Calculated properties

| formula | functional | remark | reaction threshold energy from thermochemistry at 0 K [eV] |
|---|---|---|---|
| the gas-phase dissociative ionization e⁻ + MgMeCl → MgCl⁺ + CH3 + 2 e⁻ | CCSD(T)//ωB97X-D3(BJ) | not checked against measurements | 10.44 |